| Compound | Space group | Case | Theory | Remark | Result |
|---|---|---|---|---|---|
| rubidium indium bismuth iodide Rb2InBiI6 | R3 | - | HSE06 | - | theoretical widest band gap in the vicinity of the Fermi level 1.791 eV; theoretical gap between the highest occupied and lowest unoccupied levels 1.791 eV |
| As1 F6 K1 | C2/m | (010) surface plane, film thickness 11.5 Å | LDA | - | E_vac − E_VBM 9.78 eV |
| In2 S2 Se2 Zn1 | P1 | Ni_Zn, 1 out of 5 | r2SCAN | - | theoretical widest band gap in the vicinity of the Fermi level 1.007 eV; theoretical gap between the highest occupied and lowest unoccupied levels 1.007 eV |
| F2 O6 P2 Te1 | P-3 | neutral V_F, 33 atoms per supercell | rev-vdW-DF2 | doubtful | theoretical widest band gap in the vicinity of the Fermi level 1.796 eV |
| As2 B5 In1 N4 | Cm | neutral V_B (site 2 of 5), 36 atoms per supercell | r2SCAN | - | theoretical gap between the highest occupied and lowest unoccupied levels 0.000 eV |
| hafnium zirconium niobium nitride Hf2Zr2Nb3N7 | C2/m | - | TM | - | near-Fermi-level density of states (DOS, window half-width ≈ 0.4 eV) 0.363 states/eV per atom |
| Y8AsP3Te4 | R-3m | La substituting for Y (next to 1 As, 2 P and 3 Te), 1 in 16 | r2SCAN | - | near-Fermi-level density of states (DOS, window half-width ≈ 0.4 eV) 0.351 states/eV per atom |
| Hf2AlC MAX phase | P63/mmc | (11-20) surface plane, film thickness 4.9 Å | PET-OMAD-S (machine-learned potential) | - | γ_surf 2.39 J m⁻² |
| Cd3HgS2Te2 | P3m1 | (11-20) surface, 4.4 Å film | PBEsol | - | E_vac − E_VBM 5.64 eV |
| lithium beryllium nitride LiBeN | P21/c | (001) surface plane, film thickness 11.8 Å | HISS | - | E_vac − E_VBM 6.05 eV |
| intermetallic Cu2Al5 | I4/mmm | (101) surface plane, film thickness 8.3 Å | WC | - | WF 3.92 eV |
| intermetallic MgPd2Ga | P4/mmm | neutral V_Ga, 32 atoms per supercell | r2SCAN | - | mean radial shift ⟨Δr⟩ of the defect's first neighbours (negative if inward) 0.018 Å; largest displacement of a host atom 0.118 Å |
| Y2Pt9Ag | P4/mmm | neutral Y vacancy, 24-atom cell | HSE06 | - | near-Fermi-level density of states (DOS, window half-width ≈ 0.4 eV) 0.683 states/eV per atom |
| nickel vanadium sulfide NiV2S4 | C2/m | (001) surface plane, film thickness 10.4 Å | HSEsol | - | WF 5.34 eV |
| Nb2TeSeS2 | Pm | - | rVV10 | - | near-Fermi-level density of states (DOS, window half-width ≈ 0.4 eV) 0.755 states/eV per atom; ΔH_mix relative to NbSeS (R3m) and NbTeS (R3m) -7.619 meV atom⁻¹ |
| MnFe5Co2 | Cmm2 | (010) surface, 7.9 Å film | PBEsol | doubtful | net spin moment 1.88 μB/atom |
| cadmium zinc sulfide Cd3Zn4S7 | Cm | neutral V_Cd (site 1 of 3), 28-atom cell, μi = μi(pure element) | r²SCAN+D3(BJ)-ATM | - | energy of formation 4.34 eV |
| intermetallic Ti3Ni5 | P4/mmm | (110) surface plane, film thickness 8.7 Å | r2SCAN | - | γ_surf 1.99 J m⁻² |
| lithium chloride LiCl | P42/mnm | (001) surface plane, film thickness 11.8 Å | HSE06 | - | electron affinity (EA) 1.31 eV |
| Ba3 F3 N1 | P21/m | - | PBEsol | without LO-TO splitting | maximum zone-center phonon frequency (no LO-TO splitting) 374 cm⁻¹ |
| tantalum iron germanide TaFeGe | P63mc | Mo_Ta, 1 out of 12 | PBEsol+DMFT | - | largest long-lived d-shell local moment in the paramagnetic state 0.746 μ_B; largest unscreened (instantaneous) d-shell local moment 1.858 μ_B |
| Pd7Cu3 | C2/m | neutral H interstitial, 30-atom cell, Pd-rich | r²SCAN+D3(BJ) | - | energy of formation -0.04 eV |
| TaNbSn | I4mm | (100) surface, 12.3 Å film | r²SCAN+SOC | - | theoretical electronic band gap 0.00 eV |
| intermetallic Pd3PtZnCd | I4/mmm | - | r2SCAN | - | compression modulus 166 GPa |
| ordered Cu2CdSiTe1.5S2.5 | Pm | - | SevenNet-l3i5+D3(BJ) (machine-learned potential) | - | ΔEf -0.36 eV per atom |
| La1 P1 Pd2 Sb1 | P4/nmm | - | PBEsol | - | ΔEf -1.01 eV per atom |
| silver antimonide Ag8Sb | I4/mmm | (100) surface plane, film thickness 8.7 Å | HSE06 | doubtful | WF 4.22 eV |
| Ti7VMo4Co4 | Amm2 | middle pair | HSE06 | doubtful: it includes the strain energy of another functional's geometry | pairwise interaction energy ΔE_int (positive = repulsive) 0.098 eV |
| rock salt MgO | - | Hf_Mg, 1 out of 27 | BEEF-vdW | doubtful: it includes the strain energy of another functional's geometry | substitution energy 4.78 eV |
| Ag2CdGeSe2Te2 | Fmm2 | (110) surface, 6.1 Å film | LDA | - | E_vac − E_VBM 5.27 eV |
| tantalum tungsten molybdenum nitride TaW3Mo3N7 | Cm | Nb_Mo (site 1 of 3), 1 out of 9 | r2SCAN | - | near-Fermi-level density of states (DOS, window half-width ≈ 0.4 eV) 0.458 states/eV per atom |
| Ba6Au3Sb2As | Immm | - | PBE0-1/3 | - | compression modulus 35 GPa |